compound	space group	system	functional	remark	result
MoCoNi2	Cmcm	(001) surface, 8.3 Å film	r2SCAN+rVV10	-	density of states within about 0.2 eV of the Fermi level 0.824 states/eV per atom
Nb8Sn(100)	I4/mmm, #139	9.8 Å thick film	HSE12	-	density of states within about 0.2 eV of the Fermi level 0.725 states/eV per atom
Fe3Pt	I4/mmm, #139	-	DFT-PBEsol	-	density of states within about 0.2 eV of the Fermi level 1.159 states/eV per atom; spin polarisation near the Fermi level -39.73 %; shear modulus (Hill average) 42.05 GPa; Young's modulus (Hill average) 117.0 GPa; elastic constant C11 208.1 GPa; elastic constant C12 192.0 GPa
Hf2CuGa2(100)	P4/mbm, #127	12.7 Å thick film	hybrid DFT (HSE06)	-	density of states within about 0.2 eV of the Fermi level 0.286 states/eV per atom
Ta2NbW5	I4/mmm, #139	-	DFT (r2SCAN)	-	density of states within about 0.2 eV of the Fermi level 0.431 states/eV per atom
SrAgGe3	I4mm, #107	-	r2SCAN+D3(BJ)	-	density of states within about 0.2 eV of the Fermi level 0.242 states/eV per atom
Hf3PtS4Te4	P2/m, #10	free-standing 2D crystal, 2-layer	HSE03	-	density of states within about 0.2 eV of the Fermi level 0.236 states/eV per atom
HfZrAuAg(110)	P4mm, #99	4.9 Å thick film	hybrid DFT (HSE06)	-	density of states within about 0.2 eV of the Fermi level 0.706 states/eV per atom
ScPdIn2	-	(001)-cut slab, slab thickness of about 11 Å, surface indexed in the ordered cell	hybrid DFT (HSE06)	-	density of states within about 0.2 eV of the Fermi level 0.434 states/eV per atom
RbK2PtO4(100)	I-4m2, #119	6.3 Å thick film	DFT-PBEsol	-	density of states within about 0.2 eV of the Fermi level 1.556 states/eV per atom
LaRu2Sb2	-	(101) film, about 8 Å thick (on the ordered crystal's own axes), with P for the outermost Sb	hybrid DFT (HSE06)	-	density of states within about 0.2 eV of the Fermi level 0.640 states/eV per atom
Rh2Pd7(10-10)	P-31m, #162	12.3 Å thick film	hybrid DFT (HSE06)	-	density of states within about 0.2 eV of the Fermi level 1.074 states/eV per atom
Heusler YPd2Sn(110)	-	9.5 Å thick film	mBEEF	-	density of states within about 0.2 eV of the Fermi level 0.587 states/eV per atom
HfMn2P2	I4/mmm, #139	-	DFT-PBEsol	-	density of states within about 0.2 eV of the Fermi level 0.718 states/eV per atom
MgPtAs	F-43m	(110) surface, 8.6 Å film	vdW-DF-cx	-	density of states within about 0.2 eV of the Fermi level 0.382 states/eV per atom
Mg3Pd	-	(11-20) film, about 12 Å thick	DFT-PBEsol	doubtful	density of states within about 0.2 eV of the Fermi level 0.528 states/eV per atom
MgFeIr2	Fm-3m	(110) surface, 4.3 Å film	DFT-PBEsol	-	density of states within about 0.2 eV of the Fermi level 1.055 states/eV per atom; spin polarisation near the Fermi level 6.51 %; largest spin moment on one atom 2.370 μB; magnetocrystalline anisotropy (positive for an easy axis) 0.334 meV/atom; magnetocrystalline anisotropy per area of the film (positive for an easy axis) 1.665 mJ/m²; orbital moment of the most magnetic element 0.107 μB
EuOF	R-3m	-	WC	-	density of states within about 0.2 eV of the Fermi level 1.480 states/eV per atom; spin polarisation near the Fermi level 100 %; largest spin moment on one atom 6.088 μB
Sc3Ru2IrAl3	P-62m	(10-10) surface, 11.7 Å film	DFT (r2SCAN)	-	density of states within about 0.2 eV of the Fermi level 0.413 states/eV per atom
YZrAs	-	(100)-cut slab, slab thickness of about 8 Å, surface indexed in the ordered cell	PBEsol+U	-	density of states within about 0.2 eV of the Fermi level 1.212 states/eV per atom
Sr2Ir2Si	C2/c, #15	-	DFT (LDA)	-	density of states within about 0.2 eV of the Fermi level 0.361 states/eV per atom
MgRuGa	-	(110)-cut slab, ca. 14 Å thick, outermost gallium exchanged for aluminum	hybrid DFT (HSE06)	-	density of states within about 0.2 eV of the Fermi level 0.326 states/eV per atom
V2Pd	P4/nmm, #129	-	DFT-PBEsol	-	density of states within about 0.2 eV of the Fermi level 0.889 states/eV per atom; shear modulus (Hill average) 56.27 GPa; Young's modulus (Hill average) 154.4 GPa; elastic constant C11 279.5 GPa; elastic constant C12 158.8 GPa; elastic constant C13 169.2 GPa
RuCo2CuAl4(100)	I4/mmm, #139	9.8 Å thick film	HSE03	-	density of states within about 0.2 eV of the Fermi level 0.245 states/eV per atom; spin polarisation near the Fermi level -0.23 %; largest spin moment on one atom 1.641 μB
SrAg2In5	Immm	(100) surface, 11.0 Å film	hybrid DFT (HSE06)	-	density of states within about 0.2 eV of the Fermi level 0.431 states/eV per atom
LaZn2In	Pmma, #51	-	DFT (LDA)	-	density of states within about 0.2 eV of the Fermi level 0.407 states/eV per atom
Sc3Pd2In3	P-62m, #189	-	HISS	-	density of states within about 0.2 eV of the Fermi level 0.445 states/eV per atom
Ta2W	-	(001)-cut slab, ca. 10 Å thick, outermost tantalum exchanged for niobium	hybrid DFT (HSE06)	-	density of states within about 0.2 eV of the Fermi level 0.608 states/eV per atom
Sr2CuSi	R3m, #160	-	hybrid DFT (HSE06)	-	density of states within about 0.2 eV of the Fermi level 0.536 states/eV per atom; mean Fermi velocity 4.344 10⁵ m/s
Hf2TaSe4Te2	C2/m, #12	-	DFT (LDA)	-	density of states within about 0.2 eV of the Fermi level 0.401 states/eV per atom
MoReS4	Pmmn, #59	free-standing 2D crystal, 1L	rev-vdW-DF2	-	density of states within about 0.2 eV of the Fermi level 0.514 states/eV per atom
La5P4S(001)	I4/mmm, #139	14.9 Å thick film	r2SCAN+SOC	-	density of states within about 0.2 eV of the Fermi level 0.217 states/eV per atom